First-principles data

crystal, symmetry, case, theory, remark, ω_max(Γ) [cm-1]
CrMo2Pd6Zn3, Cmmm, -, r2SCAN meta-GGA, not the ground state; without LO-TO splitting, 227
MgCdZn3S5, R3m, +1% uniaxial strain along [1-100], DFT (PBEsol), without LO-TO splitting, 387
LaCuP, P63/mmc, -, DFT (PBEsol), without LO-TO splitting, 319
Ir2PtNi, I-4m2, biaxially strained by +1.5% in the (001) plane, DFT (PBEsol), without LO-TO splitting, 222